DFT results

Compound  Symmetry  Case  Theory  Remark  Result
3R-TaS2  -  2D sheet, 2 ML  LDA  -  density of states within about 0.2 eV of the Fermi level 0.750 states/eV per atom
Nb3Au2  I4/mmm  -  GGA-PBEsol  -  density of states within about 0.2 eV of the Fermi level 0.687 states/eV per atom
YAs  -  slab cut parallel to the (001) plane, around 12 Å in thickness  r²SCAN  -  density of states within about 0.2 eV of the Fermi level 0.047 states/eV per atom
Ga2AuBi3 (11-20) surface  P6/mmm  t_film = 10.9 Å  GGA-PBE  doubtful  density of states within about 0.2 eV of the Fermi level 0.392 states/eV per atom
pyrite-type PdSe2 (1 0 0) surface  -  t_film = 6.2 Å  LDA  -  density of states within about 0.2 eV of the Fermi level 0.271 states/eV per atom
ZrTi4N5 (0 0 1) surface  Immm  t_film = 22.8 Å  r²SCAN  -  density of states within about 0.2 eV of the Fermi level 0.439 states/eV per atom
Ni2Ag3 (1 0 0) surface  C2/m  t_film = 3.8 Å  GGA-PBEsol  -  density of states within about 0.2 eV of the Fermi level 1.250 states/eV per atom; spin polarisation near the Fermi level -70.30 %; largest spin moment on one atom 0.502 μB
HfSeTe  P3m1  2D sheet, 3 ML  PW91  -  density of states within about 0.2 eV of the Fermi level 0.212 states/eV per atom
TiNbRu2  P4/mmm  (110) surface, 4.3 Å film  GGA-PBE  doubtful  density of states within about 0.2 eV of the Fermi level 0.837 states/eV per atom
Pt3Pd2  C2/m  -  WC  -  density of states within about 0.2 eV of the Fermi level 1.783 states/eV per atom
SrZrGaSb (0 1 0) surface  Amm2  t_film = 8.4 Å  GGA-PBE  -  density of states within about 0.2 eV of the Fermi level 1.012 states/eV per atom
Pt  -  slab cut parallel to the (111) plane, approx. thickness 9 Å, Rh instead of the outermost Pt  GGA-PBE  -  density of states within about 0.2 eV of the Fermi level 1.983 states/eV per atom; spin polarisation near the Fermi level -0.10 %; largest spin moment on one atom 0.715 μB
Fe2O3 (0001) surface  R-3c  t_film = 6.6 Å  GGA-PBEsol  -  density of states within about 0.2 eV of the Fermi level 0.788 states/eV per atom; spin polarisation near the Fermi level -92.68 %; largest spin moment on one atom 3.445 μB
Hf2ZrCN2  P-3m1  (10-10) surface, 5.6 Å film  r²SCAN  -  density of states within about 0.2 eV of the Fermi level 0.417 states/eV per atom
TiCd (1 0 0) surface  P4/nmm  t_film = 5.7 Å  GGA-PBEsol  -  density of states within about 0.2 eV of the Fermi level 1.225 states/eV per atom
NiAs-type RhBi (10-10) surface  -  t_film = 14.5 Å  GGA-PBE  -  density of states within about 0.2 eV of the Fermi level 0.654 states/eV per atom
VC  -  slab cut parallel to the (001) plane, approx. thickness 8 Å, Ti instead of the outermost V  GGA-PBE  -  density of states within about 0.2 eV of the Fermi level 0.350 states/eV per atom
B1 InN (0 0 1) surface  -  t_film = 9.3 Å  GGA-PBEsol  doubtful  density of states within about 0.2 eV of the Fermi level 0.066 states/eV per atom
dhcp Al (0001) surface  -  t_film = 7.1 Å  GGA-PBEsol  -  density of states within about 0.2 eV of the Fermi level 0.380 states/eV per atom
RuCuAl4  I422  -  rev-vdW-DF2  -  density of states within about 0.2 eV of the Fermi level 0.491 states/eV per atom
MnP-type PtSi (0 1 0) surface  -  t_film = 7.3 Å  GGA-PBE  -  density of states within about 0.2 eV of the Fermi level 0.399 states/eV per atom
AuCuSn8  C222  (100) surface, 10.0 Å film  revPBE  -  density of states within about 0.2 eV of the Fermi level 0.459 states/eV per atom
TaRuNiAl (1 1 0) surface  P4mm  t_film = 4.3 Å  GGA-PBE  -  density of states within about 0.2 eV of the Fermi level 0.680 states/eV per atom
PbSi7  R3m  -  r²SCAN+SOC  -  density of states within about 0.2 eV of the Fermi level 0.115 states/eV per atom